When Fe2Co5SiB2 [P4/mbm] is calculated with r2SCAN+SOC, the orbital contribution to the Fe magnetic moment with spins oriented along the c axis is 0.047 Bohr magnetons and the μ_orb of Fe (spins ∥ a) is 0.053 Bohr magnetons.
When monoclinic Ni4Rh2Pt3 [C2/m, #12] is calculated with r2SCAN+SOC, the μ_orb of Rh (spins ∥ [0.72 0 1]) is 0.040 Bohr magnetons and the μ_orb of Rh (spins ∥ [−0.23 0 1]) is 0.044 Bohr magnetons.
When tetragonal MoCr2Ni9 [P4/mmm, #123] is calculated with r2SCAN+SOC, the orbital contribution to the Mo magnetic moment with spins oriented along the c axis is -0.027 Bohr magnetons, the orbital contribution to the Cr magnetic moment with spins oriented along the c axis is 0.011 Bohr magnetons and the μ_orb of Cr (spins ∥ a) is 0.007 Bohr magnetons.
When tetragonal TiCr2Mn3 [P4/mmm, #123] is calculated with r2SCAN+SOC, the orbital contribution to the Cr magnetic moment with spins oriented along the c axis is -0.015 Bohr magnetons, the μ_orb of Ti (spins ∥ a) is -0.013 Bohr magnetons and the μ_orb of Cr (spins ∥ a) is -0.015 Bohr magnetons.
When rhombohedral Mn3FeSi4 [R3, #146] is calculated with r2SCAN+SOC, the orbital contribution to the Mn magnetic moment with spins oriented along the c axis is 0.030 Bohr magnetons, the orbital contribution to the Fe magnetic moment with spins oriented along the c axis is 0.053 Bohr magnetons, the μ_orb of Mn (spins ∥ a) is 0.027 Bohr magnetons and the μ_orb of Fe (spins ∥ a) is 0.040 Bohr magnetons.
We ran r2SCAN+SOC on tetragonal Ti4FeRu5 [P4/mmm, #123] and found that its orbital contribution to the Fe magnetic moment with spins oriented along the c axis is 0.058 Bohr magnetons and its μ_orb of Fe (spins ∥ a) is 0.061 Bohr magnetons.
When orthorhombic Ni2Rh [Immm, #71] is calculated with r2SCAN+SOC, the orbital moment μ_L of Rh for b-axis magnetisation is 0.063 Bohr magnetons and the orbital contribution to the Rh magnetic moment with spins oriented along the c axis is 0.059 Bohr magnetons.
We ran r2SCAN+SOC on hexagonal MnNb4S8 [P6_3/mmc, #194] and found that its orbital contribution to the Mn magnetic moment with spins oriented along the c axis is 0.006 Bohr magnetons and its μ_orb of Mn (spins ∥ a) is 0.011 Bohr magnetons.